(11-21) Ru GB with C solute in interstitial void 2 by PET-MAD (a learned potential) => segregation energy per defect -0.262 eV, grain boundary excess volume 0.308 angstrom
(10-14) GB in Ru missing one atom each at its spacious site and its tight site by r2SCAN (on a learned potential's structure, mesh ang: 32) => segregation energy per defect -1.51 eV, grain-boundary energy γGB 3.42 J/m²
Σ11(332) grain boundary in Mo with a vacancy at its most open atomic site by PET-MAD (a learned potential) => segregation energy per defect -2.64 eV, grain-boundary energy γGB 1.79 J/m², grain boundary excess volume 0.171 angstrom
Σ19(331) grain boundary in Rh with P at interstitial site 1 by PET-MAD (a learned potential) => segregation energy per defect -1.81 eV, grain-boundary energy γGB -0.626 J/m², grain boundary excess volume 0.752 angstrom
(20-23) GB in Ru with interstitial C at site 2 and S substituting for Ru at the compressed site by DFT (r2SCAN) => segregation energy per defect -1.14 eV, grain boundary excess volume 0.757 angstrom, RA 0.9493 fΩ m²
Σ5 twist (100) grain boundary in Co, second form, with B in hole 1 and S for its roomy atom by PET-OMATPES (a learned potential) => segregation energy per defect -1.83 eV, grain-boundary energy γGB -0.279 J/m², grain boundary excess volume 0.776 angstrom
Σ11(113) grain boundary in Rh with B at interstitial site 1 and H at interstitial site 2 by r2SCAN (on a learned potential's structure, mesh ang: 32) => segregation energy per defect -0.374 eV, grain-boundary energy γGB -0.508 J/m²
Si-doped Ir Σ3(111) GB (substitution at the compact site) by PET-MAD (a learned potential) => segregation energy per defect -0.298 eV, grain boundary excess volume 1.70 angstrom
a Σ5(310) grain boundary in W with O in hole 1, in a 2-fold cell by PET-MAD (a learned potential) => segregation energy per defect -2.41 eV, grain boundary excess volume 0.356 angstrom
Σ3 twist (110) grain boundary in Mo with its roomy atom taken out and S for its tight atom by DFT (r2SCAN) => segregation energy per defect -1.25 eV, grain boundary excess volume 1.07 angstrom, RA 1.082 fΩ m²
Rh Σ3(111) with substitutional Cl at one expanded GB site and substitutional F at one compressed GB site in a cell of 3 times the boundary area by DFT (r2SCAN) => segregation energy per defect -1.24 eV, grain-boundary energy γGB -2.00 J/m², grain boundary excess volume 2.52 angstrom, RA 1.504 fΩ m²
a Σ3(111) grain boundary in W, second form, with its tight atom taken out by DFT (r2SCAN) => segregation energy per defect -4.24 eV, grain-boundary energy γGB 2.70 J/m², grain boundary excess volume 0.333 angstrom, RA 1.078 fΩ m²
Σ5(310) boundary in Mo with co-segregated Si (interstitial position 1) and Cl (open substitutional position) by PET-MAD (a learned potential) => segregation energy per defect -1.15 eV, grain-boundary energy γGB -0.714 J/m², grain boundary excess volume 1.97 angstrom
(11-21) grain boundary in ruthenium where C occupies void 1 and B occupies void 2 by PET-MAD (a learned potential, grain ang: 18, relaxed ang: 13) => segregation energy per defect -0.192 eV, grain-boundary energy γGB 0.379 J/m², grain boundary excess volume 0.600 angstrom
a Σ3(111) grain boundary in Mo with C in hole 3 by PET-MAD (a learned potential) => segregation energy per defect -0.756 eV, grain boundary excess volume 0.584 angstrom
Co Σ9(221) GB + B (interstitial, site 1) by PET-OMATPES (a learned potential) => segregation energy per defect -2.01 eV, grain boundary excess volume 0.359 angstrom
Σ7(123) copper grain boundary with one carbon atom in interstice 1 and another replacing the host atom at the small-volume site by PET-MAD (a learned potential) => segregation energy per defect -1.04 eV, grain-boundary energy γGB -0.476 J/m², grain boundary excess volume 0.745 angstrom
Σ13(134) copper grain boundary containing one vacancy at the spacious site and another at the compressed site by PET-MAD (a learned potential) => segregation energy per defect -1.18 eV, grain boundary excess volume 0.272 angstrom
O-doped Cu Σ3(111) GB (GB model 2, interstitial site 1) by PET-MAD (a learned potential) => segregation energy per defect -0.356 eV, grain-boundary energy γGB -0.934 J/m², grain boundary excess volume 0.687 angstrom
Cu Σ13(510) GB with a vacancy at the small-volume site and substitutional S at the large-volume site by PET-MAD (a learned potential) => segregation energy per defect -0.768 eV, grain-boundary energy γGB 0.757 J/m², grain boundary excess volume 0.858 angstrom
(20-21) grain boundary in Ru with O at interstitial site 1, H at interstitial site 3 and substitutional F at the expanded site by PET-MAD (a learned potential) => segregation energy per defect -1.16 eV, grain boundary excess volume 1.01 angstrom
S-doped Ru (11-23) grain boundary (dopant at interstitial position 2, large-volume Ru site vacant) by PET-MAD (a learned potential) => segregation energy per defect -2.08 eV, grain-boundary energy γGB 0.519 J/m², grain boundary excess volume 0.634 angstrom
a Σ27(115) grain boundary in Rh with O in hole 1 and Cl for its roomy atom by PET-MAD (a learned potential, grain ang: 18, relaxed ang: 12) => segregation energy per defect -1.77 eV, grain-boundary energy γGB -1.76 J/m², grain boundary excess volume 1.53 angstrom
a Σ9(221) grain boundary in Ir with S in hole 1 by PET-MAD (a learned potential) => segregation energy per defect -1.01 eV, grain-boundary energy γGB 0.438 J/m², grain boundary excess volume 0.634 angstrom